Simulation summary

formula & space group & system & functional & remark & result \\
\hline
potassium tetrafluorobromate(III) & I4/mcm, #140 & Na at the K position, 1 in 4 & hybrid DFT (HSE06) & - & calculated width of the largest electronic gap close to EF 5.213 eV; calculated HOMO-LUMO gap 5.213 eV \\
MgCd2SnO4 & Amm2 & - & HSE06+D3(BJ) & - & calculated HOMO-LUMO gap 1.260 eV \\
PtNiAl2(110) slab & Fm-3m, #225 & 10.5 Å film & MS0 & - & electron work function 4.87 eV \\
La2Ir4Sn3Ge & P-4m2, #115 & neutral Ir vacancy (site 3 of 3), 30-atom cell, from the pure elements & DFT (PBEsol) & - & defect formation enthalpy ΔHf 0.54 eV \\
Ra2CaPtO6 & Fm-3m, #225 & - & r²SCAN-L & - & electronic density of states near the Fermi level (within about 0.4 eV) 0.672 states/eV per atom \\
BiTeSe4 & P-1, #2 & - & r²SCAN-L & doubtful: it includes the strain energy of another functional's geometry & formation enthalpy -0.07 eV/atom \\
CdHg7S4Se4 & Pm, #6 & Cu at the Hg position (site 4 of 7), 1 in 14 & DFT (r2SCAN) & - & unit-cell edge length a 7.360 Å; b-axis length 4.222 Å; unit-cell parameter c 14.07 Å; average distance from the dopant site to its 4 nearest neighbors 2.375 Å; ΔV/V (per-atom volumes) -2.597 % \\
CoSi31 & R3 & close pair & r²SCAN+rVV10 & doubtful: the moment doesn't fit the electron count, so bands are partly filled on this k-mesh & total magnetic moment per cell 2.231 Bohr magnetons; maximum site-projected spin moment 1.634 Bohr magnetons \\
Sc2Se & P63/mmc, #194 & Zr at the Sc position, 1 in 16 & DFT (PBEsol) & - & substitutional energy 0.16 eV \\
SrRuRhP2 & I-4m2, #119 & Hf at the Sr position, 1 in 5 & hybrid DFT (HSE06) & doubtful: the cell's symmetry or starting geometry may have kept it from a lower structure & electronic density of states near the Fermi level (within about 0.4 eV) 0.314 states/eV per atom \\
SrYGa4(100) slab & I-4m2, #119 & 6.3 Å film & hybrid DFT (HSE06) & - & electronic density of states near the Fermi level (within about 0.2 eV) 0.561 states/eV per atom \\
Cu5Al11 & P4mm, #99 & Pt at the Cu position (site 2 of 5), 20% Pt & hybrid DFT (HSE06) & - & electronic density of states near the Fermi level (within about 0.4 eV) 0.300 states/eV per atom \\